We ran r2SCAN on Ce3ZrO8 in Pm-3m and found that its polycrystalline transverse sound velocity is 3.473 km s⁻¹ and its Debye temperature from elastic wave velocities is 495.5 K.
We ran PW91 on Al3GaAs4 in P-43m and found that its polycrystalline transverse sound velocity is 3.185 km s⁻¹ and its Debye temperature from elastic wave velocities is 367.0 K.
When Co2CuAu3In6 in P2/m is calculated with SevenNet-0 (machine-learned potential), the polycrystalline transverse sound velocity is 1.325 km s⁻¹ and the Debye temperature from elastic wave velocities is 162.7 K.
We ran MACE-MPA-0 (machine-learned potential) on Ga5N2SbAs2 in P1 and found that its polycrystalline transverse sound velocity is 2.269 km s⁻¹ and its Debye temperature from elastic wave velocities is 281.8 K.
When B2NP in R3m is calculated with PBE, the polycrystalline transverse sound velocity is 7.651 km s⁻¹ and the Debye temperature from elastic wave velocities is 1211 K.
We ran GFN1-xTB (tight binding) on AlInGa4P3As3 in P1 and found that its polycrystalline transverse sound velocity is 2.670 km s⁻¹ and its Debye temperature from elastic wave velocities is 311.4 K.
We ran EAM (force field) on NiCuAg in Cmcm and found that its polycrystalline transverse sound velocity is 1.730 km s⁻¹ and its Debye temperature from elastic wave velocities is 242.9 K.
When YLuSi2O7 in C2 is calculated with MACE-MPA-0 (machine-learned potential), the polycrystalline transverse sound velocity is 3.571 km s⁻¹ and the Debye temperature from elastic wave velocities is 504.5 K.
When CdHg3Zn2Te6 in P1 is calculated with Stillinger-Weber (force field), the polycrystalline transverse sound velocity is 1.562 km s⁻¹ and the Debye temperature from elastic wave velocities is 164.6 K.
When Pb2Ge2TeSe3 in Cm is calculated with PET-MAD-S 1.6 (machine-learned potential), the polycrystalline transverse sound velocity is 1.239 km s⁻¹ and the Debye temperature from elastic wave velocities is 133.3 K.
We ran MACE-MPA-0+D3(BJ) (machine-learned potential) on NaLiCa2H2Si2O8 in P1 and found that its polycrystalline transverse sound velocity is 4.098 km s⁻¹ and its Debye temperature from elastic wave velocities is 603.3 K.
When Hf2ZrSnO8 in Cm is calculated with SevenNet-l3i5 (machine-learned potential), the polycrystalline transverse sound velocity is 2.523 km s⁻¹ and the Debye temperature from elastic wave velocities is 349.1 K.
When Zn4Se2STe in Pm is calculated with PET-MAD-S 1.6 (machine-learned potential), the polycrystalline transverse sound velocity is 2.370 km s⁻¹ and the Debye temperature from elastic wave velocities is 275.6 K.
We ran PET-OMat-S (machine-learned potential) on Co3NiH4 in Pm-3m and found that its polycrystalline transverse sound velocity is 3.149 km s⁻¹ and its Debye temperature from elastic wave velocities is 567.5 K.
We ran PET-OMat-S (machine-learned potential) on Al6PAs2Sb3 in Pm and found that its polycrystalline transverse sound velocity is 3.027 km s⁻¹ and its Debye temperature from elastic wave velocities is 337.2 K.
When LaYTa2O8 in P2 is calculated with MACE-MPA-0 (machine-learned potential), the polycrystalline transverse sound velocity is 2.788 km s⁻¹ and the Debye temperature from elastic wave velocities is 390.3 K.